Relaxed structures from a DFT study of N on C's site at the 90° Shockley partial in C (Fd-3m)

They can include metastable forms and reference structures, such as a clean host or a free molecule. Learned potentials proposed many of the starting structures, and made any amorphous part.

The defect in the dipole's cell (C575N, charge +1), relaxed in r2SCAN:
576
Lattice="12.3639 -12.4029 0.0097 13.8274 12.4029 -0.0127 0 0 10.0687" pbc="T T T"
C 12.92 -10.569 0.016
C 14.333 -10.037 0.017
C 9.908 -8.524 0.012
C 14.275 -8.493 0.012
C 11.36 -7.993 0.012
C 15.699 -7.961 0.009
C 6.918 -6.463 0.012
C 11.338 -6.44 0.01
C 15.687 -6.435 0.008
C 8.393 -5.927 0.004
C 12.798 -5.925 0.009
C 12.819 -4.379 0.008
C 17.146 -4.411 0.009
C 14.286 -3.872 0.007
C 18.592 -3.927 0.021
C 5.401 -3.848 0.004
C 9.897 -3.842 0.006
C 18.637 -2.4 0.028
C 9.961 -2.288 0.008
C 14.358 -2.33 0.002
C 2.358 -1.814 0.015
C 11.48 -1.789 0.007
C 2.193 -0.247 0.032
C 11.631 -0.244 0.017
C 0.703 0.264 0.015
C 4.979 0.317 0.046
C 13.118 0.261 0.003
C 13.256 1.806 0.005
C 22.367 1.762 0.006
C 4.832 1.892 0.007
C 8.999 1.93 0.018
C 19.258 2.228 0.033
C 14.746 2.313 0.001
C 23.805 2.329 0.004
C 10.432 2.377 0.006
C 19.266 3.814 0.015
C 10.487 3.902 0.005
C 14.818 3.859 0.002
C 20.755 4.35 0.006
C 11.934 4.395 0.003
C 16.303 4.364 0.003
C 7.638 5.949 -0.002
C 11.956 5.926 0.003
C 16.319 5.921 0.002
C 9.08 6.436 0.011
C 13.401 6.44 0
C 17.789 6.443 0.004
C 9.077 7.945 0.026
C 13.382 7.982 -0.002
C 17.767 8.009 -0.002
C 10.501 8.462 -0.003
C 14.82 8.505 -0.002
C 14.754 10.052 -0.002
C 20.075 -1.934 0.118
C 8.777 0.447 0.174
C 20.404 -0.454 0.412
C 7.273 0.458 0.843
C 21.895 -0.446 1.088
C 6.946 1.944 1.139
C 7.662 -3.814 1.234
C 7.674 -2.233 1.204
C 9.265 -1.74 1.25
C 18.101 -0.32 1.233
C 15.299 0.242 1.24
C 24.736 0.245 1.247
C 8.327 2.475 1.248
C 5.481 4.458 1.231
C 10.746 -10.587 1.269
C 12.172 -10.052 1.273
C 12.105 -8.505 1.27
C 16.423 -8.47 1.262
C 9.146 -8.027 1.27
C 13.542 -7.982 1.27
C 9.127 -6.45 1.266
C 13.524 -6.44 1.268
C 17.841 -6.44 1.255
C 19.284 -5.957 1.266
C 6.179 -5.939 1.27
C 10.602 -5.926 1.268
C 14.97 -5.925 1.266
C 19.292 -4.458 1.279
C 10.618 -4.365 1.267
C 14.992 -4.391 1.265
C 6.169 -4.347 1.26
C 20.722 -3.969 1.314
C 12.104 -3.86 1.267
C 16.444 -3.893 1.265
C 16.506 -2.356 1.261
C 3.128 -2.321 1.275
C 12.174 -2.313 1.267
C 17.954 -1.879 1.269
C 22.116 -1.943 1.26
C 4.588 -1.761 1.283
C 13.666 -1.807 1.262
C 13.801 -0.263 1.255
C 4.434 -0.199 1.343
C 9.517 -0.189 1.312
C 2.889 0.292 1.304
C 10.976 0.283 1.283
C 19.904 1.697 1.334
C 11.104 1.832 1.269
C 15.451 1.784 1.254
C 2.71 1.855 1.269
C 21.535 2.219 1.27
C 12.568 2.329 1.265
C 16.979 2.275 1.255
C 4.099 2.403 1.259
C 17.033 3.834 1.259
C 21.491 3.818 1.262
C 12.638 3.871 1.262
C 8.347 3.961 1.258
C 18.528 4.338 1.274
C 9.786 4.426 1.262
C 14.104 4.379 1.261
C 9.8 5.936 1.268
C 14.126 5.925 1.26
C 18.533 5.923 1.264
C 11.237 6.44 1.262
C 15.586 6.441 1.259
C 11.224 7.966 1.261
C 15.565 7.994 1.258
C 12.648 8.492 1.257
C 17.02 8.527 1.258
C 12.587 10.033 1.251
C 13.999 10.567 1.254
C 13.851 12.137 1.254
C 20.719 -2.473 1.352
C 19.553 0.158 1.469
C 7.371 -0.158 2.317
C 22.489 0.199 2.442
C 6.205 2.47 2.435
C 12.923 -10.568 2.531
C 14.334 -10.035 2.534
C 9.904 -8.528 2.527
C 14.275 -8.494 2.528
C 11.358 -7.996 2.527
C 15.699 -7.969 2.525
C 6.918 -6.465 2.528
C 11.337 -6.442 2.526
C 15.686 -6.443 2.524
C 8.391 -5.924 2.521
C 12.798 -5.926 2.526
C 17.123 -5.939 2.518
C 12.819 -4.381 2.525
C 17.137 -4.428 2.523
C 8.395 -4.339 2.512
C 18.576 -3.963 2.528
C 14.285 -3.873 2.523
C 5.432 -3.819 2.524
C 9.892 -3.836 2.526
C 18.598 -2.479 2.537
C 22.825 -2.405 2.526
C 9.945 -2.278 2.53
C 14.355 -2.331 2.52
C 5.389 -2.22 2.515
C 2.35 -1.817 2.528
C 11.474 -1.785 2.531
C 15.819 -1.833 2.516
C 7.021 -1.698 2.451
C 15.948 -0.284 2.502
C 24.034 -0.294 2.481
C 2.187 -0.246 2.538
C 11.625 -0.243 2.546
C 17.406 0.188 2.474
C 0.708 0.264 2.521
C 13.123 0.262 2.53
C 17.66 1.738 2.536
C 13.26 1.806 2.523
C 22.335 1.761 2.502
C 4.807 1.942 2.526
C 8.967 1.879 2.517
C 14.751 2.312 2.517
C 23.796 2.32 2.51
C 10.417 2.354 2.524
C 10.479 3.891 2.521
C 14.82 3.858 2.518
C 6.202 3.966 2.472
C 20.755 4.347 2.526
C 11.931 4.389 2.52
C 16.306 4.363 2.518
C 7.632 4.454 2.509
C 11.953 5.923 2.52
C 16.322 5.924 2.517
C 7.639 5.954 2.52
C 9.082 6.436 2.531
C 13.399 6.438 2.518
C 17.796 6.449 2.52
C 9.079 7.941 2.545
C 13.381 7.98 2.516
C 17.778 8.026 2.515
C 10.5 8.468 2.524
C 14.818 8.504 2.515
C 14.75 10.05 2.513
C 11.848 10.546 2.507
C 19.977 -1.946 2.647
C 8.824 0.318 2.553
C 19.25 2.232 2.582
C 19.262 3.813 2.551
C 5.028 0.445 2.698
C 19.651 -0.459 2.943
C 6.52 0.453 3.376
C 18.148 -0.449 3.611
C 21.945 -0.318 3.739
C 6.849 1.933 3.671
C 10.738 -10.59 3.782
C 12.169 -10.054 3.788
C 12.103 -8.507 3.787
C 16.422 -8.465 3.788
C 9.157 -8.01 3.787
C 13.541 -7.984 3.787
C 9.135 -6.444 3.782
C 13.522 -6.442 3.785
C 17.843 -6.439 3.774
C 6.178 -5.941 3.786
C 10.605 -5.922 3.784
C 14.967 -5.929 3.783
C 19.285 -5.949 3.788
C 6.169 -4.351 3.78
C 10.621 -4.365 3.783
C 14.988 -4.397 3.782
C 19.293 -4.447 3.796
C 20.726 -3.958 3.819
C 12.106 -3.86 3.783
C 16.435 -3.904 3.78
C 7.657 -3.815 3.77
C 16.491 -2.38 3.778
C 3.118 -2.33 3.781
C 12.177 -2.315 3.784
C 7.666 -2.23 3.752
C 17.922 -1.93 3.766
C 22.091 -1.893 3.779
C 4.556 -1.762 3.779
C 13.668 -1.807 3.78
C 9.226 -1.74 3.809
C 13.805 -0.262 3.782
C 4.286 -0.192 3.841
C 15.292 0.243 3.768
C 24.73 0.246 3.753
C 2.839 0.286 3.806
C 10.927 0.289 3.818
C 11.095 1.832 3.788
C 15.444 1.788 3.779
C 2.706 1.859 3.786
C 12.567 2.327 3.781
C 16.963 2.285 3.778
C 21.583 2.292 3.791
C 4.099 2.418 3.786
C 8.291 2.395 3.759
C 17.027 3.841 3.78
C 21.523 3.848 3.782
C 8.329 3.924 3.768
C 12.637 3.871 3.779
C 18.524 4.347 3.792
C 9.776 4.408 3.779
C 14.104 4.378 3.777
C 5.483 4.454 3.752
C 9.794 5.927 3.784
C 14.126 5.923 3.776
C 18.531 5.926 3.782
C 11.236 6.433 3.778
C 15.585 6.438 3.776
C 11.224 7.959 3.777
C 15.563 7.991 3.773
C 12.648 8.491 3.773
C 17.015 8.522 3.773
C 12.589 10.035 3.769
C 14.002 10.567 3.77
C 13.856 12.137 3.76
C 20.718 -2.453 3.851
C 9.371 -0.194 3.857
C 20.128 1.724 3.857
C 20.496 0.178 3.988
C 6.428 -0.178 4.831
C 12.92 -10.569 5.05
C 9.908 -8.523 5.047
C 14.275 -8.493 5.047
C 11.36 -7.993 5.046
C 15.699 -7.961 5.043
C 6.918 -6.463 5.046
C 11.338 -6.44 5.044
C 15.687 -6.435 5.042
C 8.393 -5.927 5.038
C 12.798 -5.925 5.044
C 17.129 -5.93 5.035
C 12.819 -4.379 5.043
C 17.146 -4.411 5.04
C 8.4 -4.349 5.028
C 14.286 -3.872 5.041
C 5.401 -3.848 5.038
C 9.897 -3.842 5.04
C 22.822 -2.421 5.034
C 5.341 -2.292 5.028
C 9.961 -2.288 5.042
C 14.357 -2.329 5.04
C 2.358 -1.814 5.05
C 11.479 -1.789 5.041
C 15.831 -1.831 5.03
C 6.796 -1.724 4.962
C 15.997 -0.29 5.002
C 24.084 -0.288 5.014
C 17.551 0.19 4.96
C 22.638 0.191 4.979
C 0.703 0.265 5.05
C 13.118 0.261 5.037
C 17.699 1.738 5.012
C 13.256 1.806 5.039
C 22.367 1.762 5.04
C 4.832 1.892 5.041
C 14.746 2.313 5.035
C 23.806 2.33 5.039
C 10.432 2.377 5.041
C 6.207 2.45 4.968
C 10.487 3.902 5.039
C 14.818 3.859 5.037
C 6.197 3.956 5.001
C 7.631 4.445 5.025
C 11.934 4.395 5.037
C 16.303 4.364 5.037
C 20.755 4.35 5.04
C 7.638 5.949 5.033
C 11.956 5.926 5.037
C 16.319 5.921 5.036
C 9.08 6.436 5.046
C 13.401 6.44 5.035
C 17.789 6.442 5.038
C 13.383 7.982 5.033
C 17.767 8.009 5.033
C 10.501 8.463 5.032
C 14.82 8.505 5.033
C 14.755 10.052 5.032
C 11.852 10.543 5.025
C 14.333 -10.037 5.051
C 18.592 -3.927 5.051
C 18.637 -2.4 5.062
C 20.075 -1.933 5.148
C 2.193 -0.247 5.067
C 11.631 -0.244 5.051
C 4.979 0.317 5.081
C 8.999 1.93 5.052
C 19.258 2.228 5.068
C 19.266 3.814 5.05
C 9.077 7.945 5.057
C 8.777 0.447 5.208
C 20.404 -0.453 5.442
C 7.273 0.458 5.877
C 21.895 -0.445 6.122
C 7.674 -2.233 6.238
C 6.946 1.944 6.173
C 10.746 -10.587 6.304
C 12.172 -10.051 6.307
C 12.105 -8.505 6.305
C 16.424 -8.469 6.296
C 9.146 -8.027 6.305
C 13.543 -7.982 6.304
C 9.127 -6.45 6.3
C 13.524 -6.44 6.302
C 17.841 -6.439 6.289
C 19.283 -5.955 6.303
C 6.179 -5.939 6.305
C 10.602 -5.926 6.303
C 14.97 -5.925 6.3
C 19.293 -4.45 6.309
C 10.618 -4.365 6.301
C 14.991 -4.391 6.299
C 6.169 -4.347 6.294
C 20.724 -3.97 6.348
C 12.103 -3.86 6.302
C 16.444 -3.895 6.296
C 7.662 -3.814 6.268
C 16.505 -2.36 6.3
C 3.128 -2.321 6.309
C 12.172 -2.313 6.302
C 17.947 -1.875 6.287
C 22.114 -1.941 6.297
C 4.588 -1.761 6.317
C 13.664 -1.807 6.297
C 9.264 -1.74 6.284
C 13.8 -0.263 6.29
C 18.103 -0.317 6.271
C 9.517 -0.19 6.346
C 15.298 0.242 6.273
C 24.736 0.245 6.282
C 2.889 0.293 6.338
C 10.975 0.283 6.317
C 11.104 1.832 6.303
C 15.45 1.785 6.288
C 2.711 1.855 6.303
C 21.536 2.22 6.304
C 12.568 2.329 6.299
C 16.979 2.276 6.289
C 4.099 2.403 6.294
C 8.327 2.475 6.283
C 17.033 3.835 6.294
C 21.492 3.819 6.296
C 12.638 3.871 6.297
C 8.347 3.96 6.293
C 18.528 4.338 6.308
C 9.786 4.425 6.297
C 14.104 4.379 6.295
C 5.481 4.458 6.266
C 9.801 5.936 6.302
C 14.126 5.925 6.294
C 18.533 5.924 6.298
C 11.237 6.44 6.296
C 15.586 6.441 6.293
C 11.224 7.966 6.295
C 15.565 7.994 6.292
C 12.648 8.492 6.291
C 17.02 8.527 6.293
C 12.588 10.033 6.286
C 14 10.567 6.289
C 13.851 12.138 6.289
C 20.714 -2.476 6.381
C 4.434 -0.199 6.378
C 19.904 1.698 6.369
C 19.554 0.158 6.501
C 7.371 -0.158 7.351
C 8.395 -4.339 7.546
C 5.389 -2.22 7.549
C 7.021 -1.698 7.485
C 15.946 -0.283 7.537
C 24.035 -0.293 7.515
C 17.404 0.19 7.507
C 22.489 0.2 7.476
C 22.336 1.761 7.537
C 23.796 2.321 7.545
C 6.205 2.469 7.47
C 6.202 3.966 7.507
C 7.632 4.454 7.543
C 13.381 7.98 7.55
C 17.778 8.026 7.549
C 14.818 8.504 7.549
C 14.751 10.05 7.547
C 11.848 10.547 7.541
C 12.923 -10.568 7.566
C 14.335 -10.034 7.568
C 9.904 -8.528 7.561
C 14.276 -8.493 7.563
C 11.359 -7.995 7.562
C 15.701 -7.967 7.559
C 6.918 -6.465 7.562
C 11.337 -6.442 7.561
C 15.687 -6.439 7.558
C 8.391 -5.924 7.556
C 12.798 -5.926 7.56
C 17.127 -5.938 7.552
C 12.818 -4.381 7.559
C 17.135 -4.421 7.558
C 18.577 -3.969 7.565
C 14.285 -3.873 7.557
C 5.432 -3.819 7.558
C 9.891 -3.836 7.56
N 18.598 -2.481 7.576
C 22.824 -2.405 7.56
C 9.944 -2.278 7.565
C 14.353 -2.331 7.554
C 2.35 -1.817 7.563
C 11.473 -1.785 7.566
C 15.818 -1.831 7.55
C 2.187 -0.246 7.572
C 11.625 -0.243 7.58
C 0.708 0.265 7.556
C 8.824 0.318 7.588
C 13.122 0.262 7.564
C 17.66 1.74 7.57
C 13.259 1.806 7.557
C 4.807 1.942 7.56
C 8.967 1.879 7.551
C 19.25 2.232 7.616
C 14.75 2.312 7.552
C 10.417 2.354 7.559
C 19.262 3.814 7.586
C 10.479 3.891 7.556
C 14.82 3.859 7.552
C 20.755 4.347 7.56
C 11.931 4.389 7.555
C 16.305 4.364 7.553
C 11.953 5.923 7.554
C 16.322 5.925 7.551
C 7.639 5.954 7.555
C 9.083 6.436 7.565
C 13.4 6.438 7.552
C 17.796 6.449 7.554
C 9.08 7.941 7.579
C 10.501 8.468 7.558
C 19.977 -1.944 7.682
C 5.028 0.445 7.732
C 19.645 -0.459 7.977
C 6.52 0.453 8.41
C 18.15 -0.449 8.639
C 6.849 1.933 8.705
C 10.738 -10.589 8.817
C 12.169 -10.053 8.822
C 12.103 -8.507 8.821
C 16.422 -8.464 8.823
C 9.156 -8.01 8.821
C 13.541 -7.983 8.821
C 9.135 -6.444 8.816
C 13.522 -6.442 8.819
C 17.843 -6.439 8.809
C 6.178 -5.94 8.82
C 10.605 -5.922 8.818
C 14.968 -5.928 8.817
C 19.284 -5.95 8.82
C 6.169 -4.351 8.814
C 10.62 -4.365 8.817
C 14.987 -4.397 8.817
C 19.294 -4.442 8.836
C 12.105 -3.86 8.817
C 16.436 -3.905 8.817
C 7.657 -3.815 8.804
C 16.492 -2.383 8.807
C 3.118 -2.33 8.815
C 12.177 -2.315 8.818
C 7.666 -2.23 8.786
C 17.922 -1.925 8.809
C 22.088 -1.892 8.808
C 4.556 -1.762 8.813
C 13.667 -1.807 8.814
C 9.226 -1.74 8.843
C 13.804 -0.261 8.816
C 21.944 -0.317 8.772
C 15.291 0.243 8.803
C 24.73 0.246 8.787
C 2.839 0.287 8.841
C 11.095 1.832 8.822
C 15.444 1.788 8.813
C 2.706 1.859 8.821
C 12.567 2.327 8.815
C 16.963 2.287 8.812
C 21.582 2.291 8.825
C 4.099 2.419 8.821
C 8.291 2.394 8.793
C 17.027 3.841 8.814
C 21.523 3.847 8.816
C 8.33 3.923 8.802
C 12.637 3.871 8.813
C 18.524 4.348 8.826
C 9.776 4.407 8.813
C 14.104 4.378 8.811
C 5.484 4.454 8.786
C 9.795 5.926 8.818
C 14.126 5.923 8.81
C 18.531 5.927 8.816
C 11.236 6.433 8.812
C 15.585 6.439 8.81
C 11.224 7.959 8.811
C 15.564 7.991 8.808
C 12.648 8.491 8.807
C 17.015 8.523 8.807
C 12.589 10.035 8.802
C 14.003 10.568 8.804
C 13.856 12.137 8.794
C 20.728 -3.96 8.853
C 20.711 -2.456 8.89
C 4.286 -0.192 8.875
C 9.371 -0.194 8.892
C 10.927 0.289 8.852
C 20.127 1.723 8.891
C 20.496 0.174 9.025
C 6.428 -0.178 9.865
C 6.796 -1.724 9.997
C 15.997 -0.29 10.036
C 24.083 -0.288 10.047
C 17.551 0.191 9.999
C 22.637 0.191 10.014
C 17.699 1.738 10.043
C 6.207 2.45 10.002
C 6.197 3.956 10.035
C 17.129 -5.93 10.071
C 8.4 -4.349 10.062
C 22.821 -2.421 10.067
C 5.341 -2.292 10.063
C 15.833 -1.832 10.066
C 7.631 4.445 10.057
C 11.851 10.543 10.056
